Computed values

Al-substituted rutile TiO$_2$ (16-f.u. supercell, 2 Al_Ti, 1 oxygen vacancy), lowest arrangement found, (100) film at -1% biaxial strain, space group Cm, the ideal rutile cell's axes / PBEsol on r2SCAN+rVV10 geometries (remark: this method missed its lab check; the rutile cell can't hold a distortion that may lower it) / ε$_∞$,aa 6.25 / high-frequency dielectric constant along b 6.12 / high-frequency dielectric constant along c 7.64
Hf-substituted perovskite SrTiO$_3$ (1 Hf on Ti sites per 4 formula units), (110) film at +2% biaxial strain, space group P1, pseudocubic axes a ≤ b / DFT (LDA) (remark: the same calculation in PBEsol on the r2SCAN+rVV10 structure missed its lab check; for one orientation of the dopants) / ε$_∞$,aa 5.62 / high-frequency dielectric constant along b 5.62 / high-frequency dielectric constant along c 5.43
TiO$_2$:Sc (anatase, 3 Sc_Ti and 1 Sc_int in 16 formula units), lowest arrangement found, stress-free, space group P1, the ideal anatase cell's axes a ≤ b / PBEsol on r2SCAN+rVV10 geometries (remark: this method missed its lab check) / ε$_∞$,aa 6.21 / high-frequency dielectric constant along b 5.92 / high-frequency dielectric constant along c 5.65
Be/Ta co-substituted anatase TiO$_2$ with 1 Be and 2 Ta on the Ti sublattice per 16 f.u., lowest arrangement found, stress-free, space group P1, the ideal anatase cell's axes a ≤ b / DFT (PBEsol) (remark: the same calculation in PBEsol on the r2SCAN+rVV10 structure missed its lab check) / ε$_∞$,aa 6.43 / high-frequency dielectric constant along b 6.37 / high-frequency dielectric constant along c 5.88
perovskite modification of SmAlO$_3$, stress-free, space group Pnma, pseudocubic axes a ≤ b ≤ c / PBEsol on r2SCAN+rVV10 geometries (remark: this method missed its lab check) / ε$_∞$,aa 4.37 / high-frequency dielectric constant along b 4.52 / high-frequency dielectric constant along c 4.52
perovskite SrTiO3 with 4 Ca for Sr in 8 formula units, one quasi-random cell, (110) film clamped to the lattice of SrRuO3, space group Pm, pseudocubic axes a ≤ b / DFT (LDA) (remark: the same calculation in PBEsol on the r2SCAN+rVV10 structure missed its lab check; functionals give different space groups; for one orientation of the dopants) / ε$_∞$,aa 6.13 / high-frequency dielectric constant along b 5.70 / high-frequency dielectric constant along c 6.13
perovskite modification of CaHfO$_3$, stress-free, space group Pnma, pseudocubic axes a ≤ b ≤ c / r2SCAN+rVV10 (remark: not checked against measurements; from finite fields, so perhaps 2-3% low) / ε$_∞$,aa 4.01 / high-frequency dielectric constant along b 4.09 / high-frequency dielectric constant along c 4.09
Ga-substituted rutile TiO$_2$ (8-f.u. supercell, 2 Ga_Ti, 1 oxygen vacancy), lowest arrangement found, (110) film clamped to the lattice of IrO2, space group P1, the ideal rutile cell's axes a ≤ b / DFT (PBEsol) (remark: the same calculation in PBEsol on the r2SCAN+rVV10 structure missed its lab check; for one orientation of the dopants) / ε$_∞$,aa 5.98 / high-frequency dielectric constant along b 6.23 / high-frequency dielectric constant along c 6.92
rutile (101) TiO$_2$/ZrO$_2$ SL, 1 and 1 cation planes in turn, stress-free, space group Pc, the ideal rutile cell's axes / DFT (LDA) (remark: the same calculation in PBEsol on the r2SCAN+rVV10 structure missed its lab check) / ε$_∞$,aa 5.81 / high-frequency dielectric constant along b 5.97 / high-frequency dielectric constant along c 6.70
MgO in the rock-salt structure, (111) film clamped to the lattice of VN, space group R-3m, pseudocubic axes a ≤ b ≤ c / PBEsol on r2SCAN+rVV10 geometries (remark: this method missed its lab check) / ε$_∞$,aa 3.11 / high-frequency dielectric constant along b 3.11 / high-frequency dielectric constant along c 3.11
Be-doped anatase TiO$_2$ with 1 Be on the Ti sublattice and 2 H at interstitial sites per 16 f.u., lowest arrangement found, stress-free, space group P1, the ideal anatase cell's axes a ≤ b / PBEsol on r2SCAN+rVV10 geometries (remark: this method missed its lab check) / ε$_∞$,aa 6.51 / high-frequency dielectric constant along b 6.56 / high-frequency dielectric constant along c 5.88
Ca-substituted perovskite BaTiO$_3$ (1 Ca on Ba sites per 8 formula units), stress-free, space group Cm, pseudocubic axes a ≤ b ≤ c / DFT (PBEsol) (remark: the same calculation in PBEsol on the r2SCAN+rVV10 structure missed its lab check; functionals give different space groups) / ε$_∞$,aa 6.14 / high-frequency dielectric constant along b 6.14 / high-frequency dielectric constant along c 5.77